First-principles data

formula  system  theory  remark  result
amorphous InGaZnO$_4$  O atom (bonded to 2 In and 2 Zn at 1.95 to 2.28 Å), undefected host, quenched structure no. 2  LAK on r2SCAN geometries  such values missed their lab check; a learned potential made the glass  ¹⁷O quadrupolar coupling constant C_Q -2.59 MHz
amorphous In-Ga-Zn-O (In:Ga:Zn = 2:1:2)  O atom (bonded to 2 In and 1 Ga; to 3 In and 1 Ga without the defect; 2.61 Å from the defect) at an O vacancy holding one H (charge -1; as H on metal; the missing O was bonded to 3 In and 1 Ga; nearest metals Ga at 1.6 Å, In at 2.2 Å, In at 2.4 Å, In at 2.5 Å and Ga at 3.4 Å)  HSE06 on r2SCAN geometries  such values missed their lab check; a learned potential made the glass; it may ionize in a larger cell; metals trap two of the electrons, and in HSE06 such forms are almost never as stable as charge +1; includes a lasting rearrangement of the glass; the sign means little, as η is near 1  ¹⁷O quadrupolar coupling constant C_Q 5.46 MHz
amorphous In-Zn oxide (In:Zn = 2:1)  O atom (bonded to 3 In and 1 Zn; 2.99 Å from the defect) at interstitial H (charge +1; as a hydroxyl; nearest metals Zn at 2.3 Å, In at 2.6 Å, In at 2.7 Å, In at 2.8 Å and In at 2.8 Å)  HSE06 on r2SCAN geometries  such values missed their lab check; a learned potential made the glass  ¹⁷O quadrupolar coupling constant C_Q 1.77 MHz
a-Ga-Zn-O (cation ratio Ga:Zn = 2:1)  O atom (bonded to 3 Ga; 3.75 Å from the defect) at interstitial H (charge +1; as a hydroxyl; nearest metals Zn at 2.2 Å, Zn at 2.4 Å, Zn at 2.5 Å, Ga at 2.7 Å and Zn at 2.9 Å)  LAK on r2SCAN geometries  such values missed their lab check; a learned potential made the glass  ¹⁷O quadrupolar coupling constant C_Q 5.19 MHz
amorphous In-Ga-Zn-O (In:Ga:Zn = 2:1:1)  O atom (bonded to 2 In and 1 Ga; to 3 In and 1 Ga without the defect; 2.30 Å from the defect) at an O vacancy (charge 0; the missing O was bonded to 2 In and 1 Ga; nearest metals Ga at 1.6 Å, In at 1.9 Å, In at 2.6 Å, Zn at 2.7 Å and Zn at 2.9 Å)  HSE06 on r2SCAN geometries  such values missed their lab check; a learned potential made the glass; the sign means little, as η is near 1  ¹⁷O quadrupolar coupling constant C_Q 4.25 MHz
a-In-Zn-O (cation ratio In:Zn = 1:3)  O atom (bonded to 4 Zn; 2.62 Å from the defect) at interstitial H (charge -1; as H on metal; nearest metals Zn at 1.8 Å, Zn at 1.9 Å, In at 2.1 Å, Zn at 2.9 Å and Zn at 3.0 Å)  LAK on r2SCAN geometries  such values missed their lab check; a learned potential made the glass; usually not the lowest form at this charge  ¹⁷O quadrupolar coupling constant C_Q 4.15 MHz
a-In-Ga-O (cation ratio In:Ga = 3:1)  O atom (bonded to 3 In at 2.05 to 2.08 Å), undefected host, quenched structure no. 3  r2SCAN  such values missed their lab check; a learned potential made the glass  ¹⁷O quadrupolar coupling constant C_Q 5.15 MHz; EFG asymmetry parameter η 0.60
amorphous In-Ga-Zn oxide (In:Ga:Zn = 4:2:3)  O atom (bonded to 1 In, 1 Ga and 2 Zn at 1.90 to 2.14 Å), defect-free, quenched sample 3  HSE06 on r2SCAN geometries  such values missed their lab check; a learned potential made the glass  ¹⁷O quadrupolar coupling constant C_Q 1.55 MHz